TlIn5S6 in P21/m | DFT (r2SCAN) | B_0: 37 GPa
Ca3Ti2O7 (100) covered by GaP (100) | r²SCAN+rVV10 | work of separation: 1.27 J m-2 | minimum atom–atom distance between film and substrate: 1.90 Å | interfacial dipole: 2.68 eV